{"formula": "chalcopyrite CdGeAs2", "sg": "I-42d", "xc": "DFT (PBEsol)", "lowest optical phonon at the zone centre (negative if imaginary) [cm⁻¹]": 42.45}